DFT results

F diffusion in fcc Al along the Σ3 (112) symmetric tilt grain boundary with tilt axis [1-10] / RPBE (remark: the same calculation in r2SCAN missed its lab check) / energy difference between substitutional F and the most stable state of F there: 0.00 eV / energy difference between the substitutional F–vacancy pair on Al sites and the most stable state of F there: 0.24 eV / relative stability of the F interstitial (energy above the lowest-energy F state there): 0.06 eV